First-principles data

Formula, Symmetry, Case, Functional, Result
TiVMn2S8, "P1, triclinic", -, PBEsol+DMFT, largest local d moment surviving at long times in the paramagnet 2.914 Bohr magnetons; max. d-shell μ_inst 3.185 Bohr magnetons
FeCo2Ga, Fm-3m, +0.8% biaxial strain in the (001) plane, PBEsol+DMFT, largest local d moment surviving at long times in the paramagnet 2.589 Bohr magnetons; max. d-shell μ_inst 2.792 Bohr magnetons
Mg2VO3, Immm, -, PBEsol+DMFT, largest local d moment surviving at long times in the paramagnet 2.908 Bohr magnetons; max. d-shell μ_inst 2.983 Bohr magnetons
BaNbP2O8, "P-3m1, trigonal", -, PBEsol+DMFT, largest local d moment surviving at long times in the paramagnet 0.883 Bohr magnetons; max. d-shell μ_inst 1.487 Bohr magnetons
Heusler MnCo2Si, -, -, PBEsol+DMFT, largest local d moment surviving at long times in the paramagnet 3.304 Bohr magnetons; max. d-shell μ_inst 3.503 Bohr magnetons
Ni3GeSe4, "Fmm2, orthorhombic", -, PBEsol+DMFT, largest local d moment surviving at long times in the paramagnet 0.303 Bohr magnetons; max. d-shell μ_inst 1.058 Bohr magnetons; quasiparticle mass enhancement factor m*/m_b 1.890
PdAgBr6, "C2/m, monoclinic", -, PBEsol+DMFT, largest local d moment surviving at long times in the paramagnet 0.030 Bohr magnetons; max. d-shell μ_inst 0.991 Bohr magnetons; quasiparticle mass enhancement factor m*/m_b 1.003
PdNb2Se6, "C2/m, monoclinic", -1% biaxial strain in the (100) plane, PBEsol+DMFT, largest local d moment surviving at long times in the paramagnet 0.072 Bohr magnetons; max. d-shell μ_inst 1.673 Bohr magnetons; quasiparticle mass enhancement factor m*/m_b 1.066